We ran the relaxation of a second structure type (r2SCAN) on ZrCuIn (F-43m) and found that its ΔE_g (DFT, original → ZrBeSi-type structure) is 0.00 eV and its ΔV/V for the transformation to the ZrBeSi structure type is -7.9 %.
We ran the relaxation of a second structure type (r2SCAN) on half-Heusler CdLiP (F-43m) and found that its ΔE_g (DFT, original → ZrBeSi-type structure) is -0.57 eV and its ΔV/V for the transformation to the ZrBeSi structure type is -0.2 %.